compound  symmetry  system  theory  remark  electron effective mass [m0]
Bi$_4$As$_4$Se$_8$TeS$_3$  Pm  -  r²SCAN+D3(BJ)  -  0.17
CH$_7$P$_7$O$_4$  Pc  at 3 GPa  DFT-LDA  doubtful  1.93
CsCdCoH$_6$  P312  at 3 GPa  DFT-LDA  -  0.93
Sn$_4$HfS$_4$Se$_6$  P3m1  -  DFT-LDA  -  0.41